Computed values

| Crystal | Symmetry | System | Method | Remark | Surface energy σ [J/m2] |
|---|---|---|---|---|---|
| Ti2VMoC4 | R3m | (11-20) surface, 7.5 Å film | LDA | doubtful: it includes the strain energy of another functional's geometry | 3.53 |
| Pb3Mg2S4Se | R-3m | (11-20) facet, 8.0 Å thick | HSE06 | doubtful: the cells may differ in a second way, such as a distortion that only some of them made, so their differences needn't come from the stated change | 0.25 |
| Pb6Se5Te | C2/m | (010) facet, 19.6 Å thick | PBEsol | - | 0.43 |
| Zn2Ag2Sr | P4/nmm | (100) facet, 8.9 Å thick | BEEF-vdW | doubtful: it includes the strain energy of another functional's geometry | 0.66 |
| LiO | Pnma | (110) facet, 7.9 Å thick | HSE06 | - | 0.79 |
| Rh4Ni | R-3m | (0001) surface, 10.7 Å film | MACE-MPA-0 (machine-learned potential) | - | 2.05 |
| MoTiC | R3m | (11-20) facet, 6.0 Å thick | LDA | doubtful: it includes the strain energy of another functional's geometry | 3.45 |
| FePt3Ga | C2/c | (100) surface, 8.7 Å film | r2SCAN | - | 1.56 |